Simulation summary

Task: estimate the HSE06 on r2SCAN geometries result for the 96 O atoms in amorphous gallium-zinc oxide (2:1 Ga:Zn) (sample 6, generated by quenching, no defect introduced) (remark: such values missed their lab check; a learned potential made the glass).
Answer: avg. ¹⁷O QCC magnitude (C_Q, all sites) 4.97 MHz, mean absolute ¹⁷O C_Q of the 80 OM3 sites (M = metal) 5.34 MHz and mean absolute ¹⁷O C_Q of the 14 OM4 sites (M = metal) 2.90 MHz

Task: estimate the HSE06 on r2SCAN geometries result for the 98 O atoms in amorphous In-Ga-Zn oxide (In:Ga:Zn = 3:1:1) (defect-free, quenched sample 7) (remark: such values missed their lab check; a learned potential made the glass).
Answer: avg. ¹⁷O QCC magnitude (C_Q, all sites) 3.47 MHz, mean absolute ¹⁷O C_Q of the 35 OM3 sites (M = metal) 5.07 MHz and mean absolute ¹⁷O C_Q of the 62 OM4 sites (M = metal) 2.59 MHz

Task: estimate the LAK on r2SCAN geometries result for amorphous indium-zinc oxide (5:1 In:Zn) (defectless) (remark: such values missed their lab check; a learned potential made the glass).
Answer: ¹⁷O C_Q magnitude averaged over sites and over 7 quenched models 2.74 MHz, average magnitude of the ¹⁷O quadrupole coupling constant C_Q, lowest of 7 melt-quenched structures 2.65 MHz, site-averaged absolute NQCC (C_Q) of O-17, maximum among 7 quenched structures 2.82 MHz, 1σ scatter of the mean quadrupole coupling constant magnitude C_Q of ¹⁷O over 7 quenched samples 0.07 MHz, mean size of the quadrupole coupling C_Q of ⁶⁷Zn, mean over 7 quenched samples 21.0 MHz and mean size of the quadrupole coupling C_Q of ⁶⁷Zn, lowest of 7 quenched samples 18.5 MHz

Q: What does LAK on r2SCAN geometries give for amorphous In-Ga-Zn oxide (In:Ga:Zn = 1:1:4) (defect-free) (remark: such values missed their lab check; a learned potential made the glass)?
A: The ¹⁷O C_Q magnitude averaged over sites and over 6 quenched models is 2.90 MHz, the average magnitude of the ¹⁷O quadrupole coupling constant C_Q, lowest of 6 melt-quenched structures is 2.82 MHz, the site-averaged absolute NQCC (C_Q) of O-17, maximum among 6 quenched structures is 3.00 MHz, the 1σ scatter of the mean quadrupole coupling constant magnitude C_Q of ¹⁷O over 6 quenched samples is 0.06 MHz, the mean size of the quadrupole coupling C_Q of ⁶⁷Zn, mean over 6 quenched samples is 20.4 MHz and the mean size of the quadrupole coupling C_Q of ⁶⁷Zn, lowest of 6 quenched samples is 18.6 MHz.